{"formula": "4H-SiC", "sg": "P63mc", "case": "+1.5% biaxial strain in the (0001) plane", "measured": "unstrained SiC (4H, P63mc): hole mass 1 m_e (density-of-states)", "xc": "PBEsol+D3", "hole eff. mass (directional harmonic avg.) [mₑ]": 0.526, "E(ε) − E(0) [meV atom⁻¹]": 8.436, "mean biaxial stress (tension positive) [GPa]": 8.529}
{"formula": "Ge2BiSbSe5", "sg": "No. 160", "xc": "HSE06", "remark": "doubtful: the step to a band edge, which was taken from another method's bands, may not hold here", "computed minimum direct band gap [eV]": 0.248}
{"formula": "Mn8Zr3Si", "sg": "No. 156", "case": "spin-restricted", "xc": "rSCAN", "density of states within about 0.4 eV of the Fermi energy [states/eV per atom]": 1.105}
{"formula": "NiAl2B6", "sg": "C2/m", "xc": "MACE-MPA-0 (machine-learned potential)", "E_f [eV per atom]": 0.00}
{"formula": "CoRh", "sg": "No. 166", "case": "under 8 GPa", "xc": "PBE+rVV10L", "net spin moment [μB/atom]": 1.01}
{"formula": "titania(B)", "sg": "No. 12", "case": "(001) biaxial strain, ε = +0.8%", "measured": "unstrained TiO2 (anatase, I41/amd): electron mass 1 m_e (approximate)", "xc": "PBEsol", "conduction-band effective mass [mₑ]": 2.16}
{"formula": "MnNa4N2S", "sg": "No. 123", "xc": "r2SCAN", "remark": "doubtful", "maximum distance from Na to its first-shell neighbors [Å]": 2.458}
{"formula": "HgCs2Se2", "sg": "No. 55", "xc": "PBEsol", "low-frequency dielectric constant": 7.5}